DFT results

bare CoSi2(111), ending in a Si-Co-Si trilayer, W atom (in Cl2W; bonded to 2 Cl, and to 4 Si and 3 Co of the surface) of reacted WCl5 (split into Cl2W (on Co and Si), 2 × Cl (on Si) and Cl (on Co and Si)), coverage 0.91 per nm²
functional: PBEsol ΔSCF on r2SCAN+rVV10 geometries
remark: its lab check passed, but had no case like this; its calibration, in a metal, may not carry over; other products may be lower; less sure for a transition metal in a compound
core-level W 4f7/2 binding energy (from the Fermi level, calibrated to one measured line): 31.38 eV

Mo-substituted C54-TiSi2(111) (Si-terminated, one Si → Mo, site depth 0.6 Å), shortest axis a, longest axis c
functional: RPBE on rescaled rev-vdW-DF2 geometries
remark: the same calculation in rev-vdW-DF2 missed its lab check on pure metals; the clean surface is partly reconstructed
substitution energy (Mo taken from solid Mo, Si returned to solid Si): 2.07 eV
segregation energy (from the like site 4.4 Å deep, negative if this site is favored): 0.51 eV

clean Ru(0001) surface, reaction AlMe3 → AlMe2* + Me* (AlMe3 = trimethylaluminium) at a full inhibitor layer of bis(dimethylamino)dimethylsilane (bound by SiMe2(NMe2)2 → SiC6H17N2* + ½ H2; 1.9 per nm²), less one molecule per cell,, 1.57 nm² periodic slab, gas held at 10 Pa
functional: transition-state theory on rev-vdW-DF2//r2SCAN+rVV10
remark: not checked against measurements; an unconfirmed saddle; the product can fall back, so it assumes a further step that takes 1 s; with estimated vibrations
log10 of the net rate per site in s⁻¹, ignoring competing reactions (150 °C): 4.4
log10 of the net rate per site in s⁻¹, ignoring competing reactions (250 °C): 4.0
log10 of the net rate per site in s⁻¹, ignoring competing reactions (350 °C): 2.8

bare C54-TiSi2(001) versus amorphous SiO2 with 4.1 OH per nm², initial uptake of MoCl5 after the inhibitor aniline (100 Pa; a full layer wherever it stays), precursor at 10 Pa
functional: transition-state theory on rev-vdW-DF2//r2SCAN+rVV10 (no better than guessing on published processes)
remark: this method missed its lab check on sticking probabilities; first steps on ideal surfaces, not a film's selectivity; one patch of a glass that a learned potential made; the limits are for a further step that takes 1 s or no time; the slab has a lower form; this approach missed its lab check on selectivity; uptake on SiO2 may be too low; uptake on TiSi2(001) is rough
lower limit of log10 of the uptake rate on TiSi2(001) over that on SiO2 (250 °C): -20.6
lower limit of log10 of the uptake rate on TiSi2(001) over that on SiO2 (400 °C): -16.0
lower limit of log10 of the uptake rate on TiSi2(001) over that on SiO2 (550 °C): -14.2
upper limit of log10 of the uptake rate on TiSi2(001) over that on SiO2 (250 °C): -16.1
upper limit of log10 of the uptake rate on TiSi2(001) over that on SiO2 (400 °C): -12.5
upper limit of log10 of the uptake rate on TiSi2(001) over that on SiO2 (550 °C): -10.2

elementary step CH3Cl* + * → CH3* + Cl* on Rh(211)
functional: RPBE//rev-vdW-DF2
activation barrier from the adsorbed reactant: 0.69 eV
energy of the transition state relative to the gas-phase reactant: 0.55 eV

a free-standing (112) film of 6 cation layers cut from anatase (I41/amd) TiO2, with 1 × (3 O replaced by 2 N) on each face per 29 Å² cell
functional: r2SCAN on r2SCAN+rVV10 geometries
remark: not checked against measurements; these methods wrongly put other TiO2 phases below rutile
energy relative to the bulk rutile (P42/mnm) phase and free NH3 and H2O at 0 K: 1106.8 meV per cation
energy of the crystal that it was cut from relative to the bulk rutile (P42/mnm) phase: -42.5 meV per cation

amorphous Ta45Al30C25 (a-Ta45Al30C25), melt-quenched, frozen ions
functional: LDA + Kubo-Greenwood on PBEsol geometries
remark: the same calculation in r2SCAN missed its lab check on glasses; some light atoms bonded to each other; a learned potential made the glass
residual resistivity: 199 μΩ cm

a-InGaZnO4, In atom (bonded to 5 O; to 6 O without the defect; 2.24 Å from the defect) at an O vacancy (charge 0; the missing O was bonded to 3 In and 1 Ga; nearest metals In at 1.8 Å, In at 2.0 Å, In at 2.2 Å, Ga at 2.4 Å and Ga at 3.3 Å)
functional: DFT-r2SCAN
remark: such values missed their lab check, which had only other elements; a learned potential made the glass
quadrupole coupling C_Q of ¹¹⁵In: 104 MHz
field-gradient asymmetry η: 0.56

a 5-layer stack of WS2 in AbA CaC BcB CbC BcB stacking, sites lettered from the bottom, anions in capitals
functional: r2SCAN+rVV10
remark: not checked against measurements
calculated band gap: 1.22 eV

the gas-phase dissociative ionization e⁻ + MoOCl(OH) → MoOCl⁺ + OH + 2 e⁻
functional: CCSD(T)//ωB97X-D3(BJ)
remark: not checked against measurements; some of this molecule's thresholds have a large triples correction
thermochemical threshold energy at 0 K: 12.89 eV

bare W(110), tetrakis(dimethylamido)molybdenum adsorbed, 1.13 nm² cell
functional: transition-state theory on rev-vdW-DF2//r2SCAN+rVV10
remark: this method missed its lab check on desorption; a lower, reacted state exists; the adsorbed molecule has a nearly broken bond
Arrhenius activation energy of molecular desorption (250 °C): 4.23 eV
log10 of the rate constant of molecular desorption in s⁻¹ (150 °C): -27.4
log10 of the rate constant of molecular desorption in s⁻¹ (250 °C): -17.8
log10 of the rate constant of molecular desorption in s⁻¹ (350 °C): -11.2
log10 of the rate constant of molecular desorption in s⁻¹ (450 °C): -6.5

H interstitial near the amorphous HfO2/amorphous In2O3 interface, on the a-HfO2 side, 0.9 Å from interface 2, bonds: 1 O at charge +1, 2 In at charge -1, Fermi level at the valence band maximum of a-In2O3, chemical potential from H2 molecules
functional: HISS
remark: one site in one model; not converged with the cell's size; not checked against measurements
formation energy (charge +1): -4.14 eV